Calculated properties

MgLaRu (space group P31m), neutral Ru vacancy (next to 6 La and 3 Mg), 27-atom cell | DFT (PBEsol) | electronic DOS in a window of about ±0.4 eV centered on the Fermi energy: 0.599 states/eV per atom